DFT results

[r²SCAN ΔSCF on r²SCAN+rVV10 geometries] fluorinated (001) surface of monoclinic HfO2 with a bridging F coverage of 7.6 nm⁻², Cl atom (bonded to Ti; Cl-Ti 2.19 Å) of intact adsorbed TiCl4, coverage 0.95 × 10¹⁴ cm⁻² (remark: its lab check passed, but had no case like this; one of several forms of this termination; the surface is metastable, as it has a lower form): Cl 2p3/2 binding energy (referenced to the vacuum level of the adsorbate-free surface, calibrated to one measured line) = 204.37 eV